Calculated properties

According to vdW-DF-cx, a neutral vacant Sr site (Va_Sr) in SrAuZn2Sn (space group No. 107) (25-atom cell, from the pure elements) (remark: doubtful: it includes the strain energy of another functional's geometry) has a formation energy of 3.56 eV.
According to DFT (r2SCAN), a neutral vacant Au site (Va_Au) (4-fold site) in Ba2Au3Sn4Ge (space group No. 115) (30-atom cell, from the pure elements) has a formation energy of 1.02 eV.
At the hybrid DFT (HSE06) level, a neutral K interstitial (K_i) in KAgRuF6 (space group No. 149) (27-atom cell, from the pure elements) (remark: doubtful: it includes the strain energy of another functional's geometry) shows a formation energy of -2.44 eV.
At the hybrid DFT (HSE06) level, a neutral Zn-on-Hg antisite (Zn_Hg) (site 2 of 2) in ordered Hg0.4Zn0.6Se (space group No. 8) (30-atom cell, from the pure elements) shows a formation energy of -1.24 eV.
At the hybrid DFT (HSE06) level, a neutral Zr-on-Sc antisite (Zr_Sc) in ScHfZr6 (space group No. 38) (32-atom cell, from the pure elements) (remark: doubtful: it includes the strain energy of another functional's geometry) shows a formation energy of 0.15 eV.
According to r2SCAN+D3(BJ)-ATM, a neutral vacant Sn site (Va_Sn) in La3PdSn3Ge2 (space group No. 157) (27-atom cell, from the pure elements) has a formation energy of 0.76 eV.
At the DFT (PBEsol) level, a neutral vacant Ti site (Va_Ti) in ordered Hf0.5Ti0.5N (space group No. 194) (32-atom cell, from the pure elements) shows a formation energy of 4.08 eV.
At the SevenNet-0 (machine-learned potential) level, a neutral B-on-Al antisite (B_Al) in Nb4AlB (space group No. 124) (24-atom cell, from the pure elements) shows a formation energy of 0.11 eV.
According to DFT (PBEsol), a neutral Y interstitial (Y_i) in La5YAs6 (space group No. 12) (36-atom cell, from the pure elements) has a formation energy of 2.10 eV.
At the hybrid DFT (HSE06) level, a neutral Rh vacancy in MgRhCo2C (space group P4/mmm) (30-atom cell, from the pure elements) (remark: doubtful: it includes the strain energy of another functional's geometry) shows a formation energy of 1.44 eV.
According to vdW-DF, a neutral Te-on-Pt antisite (Te_Pt) in TaPtTe5 (space group No. 63) (42-atom cell, from the pure elements) (remark: doubtful: it includes the strain energy of another functional's geometry) has a formation energy of 2.67 eV.
At the DFT (PBEsol) level, a neutral Cl-on-Au antisite (Cl_Au) in a sheet of AgAuCl4 (silver tetrachloroaurate) (36-atom cell, from the pure elements) shows a formation energy of 2.02 eV.
At the DFT (r2SCAN) level, a neutral Si-on-Sn antisite (Si_Sn) (next to 2 Ge and 2 Si) in ordered Si0.5Ge0.3Sn0.2 (space group No. 8) (30-atom cell, from the pure elements) shows a formation energy of -0.16 eV.
According to r2SCAN+rVV10, a neutral In-on-Se antisite (site 1 of 3) in In4Se3S (space group Imm2) (32-atom cell, from the pure elements) has a formation energy of 2.88 eV.
At the hybrid DFT (HSE06) level, a neutral Al vacancy in Fe5GaAl2 (space group I4/mmm) (32-atom cell, from the pure elements) (remark: doubtful: it includes the strain energy of another functional's geometry) shows a formation energy of -0.21 eV.
At the PET-OMAD-S (machine-learned potential) level, a neutral vacant Se site (Va_Se) in Hf5Se4 (space group No. 87) (27-atom cell, Hf-rich) shows a formation energy of 1.64 eV.